1. NaNbO3 [Pmc21]: DFT-r2SCAN net magnetization 0.00 Bohr magnetons per atom